Q: What does optB88-vdW//rev-vdW-DF2 give for the reaction MoO2(acac)2(g) + 12/7 Al(CH3)3(g) → Mo(s) + 12/7 Al(acac)(CH3)2(g) + 2/7 Hacac(g) + 3/7 CHCCCH(g) + 2 H2O(g) (Hacac: acetylacetone (enol), acac: acetylacetonate) (remark: this method missed its lab check, putting depositions too far uphill)?
A: The reaction energy without zero-point or thermal corrections is -0.14 eV, the ΔG at 200 °C with each gas at 1 bar is -1.15 eV, the ΔG at 300 °C with each gas at 1 bar is -1.36 eV and the ΔG at 400 °C with each gas at 1 bar is -1.57 eV.

Task: estimate the RPBE//rev-vdW-DF2 result for the reaction Rh(acac)(CO)2(g) + 19/2 O3(g) → Rh(s) + 3 CO2(g) + 4 CO(g) + 19/2 O2(g) + 7/2 H2O(g) (acac: acetylacetonate) (remark: this method missed its lab check, putting depositions too far uphill).
Answer: reaction energy without zero-point or thermal corrections -29.96 eV, ΔG at 200 °C with each gas at 1 bar -36.72 eV, ΔG at 300 °C with each gas at 1 bar -38.10 eV and ΔG at 400 °C with each gas at 1 bar -39.45 eV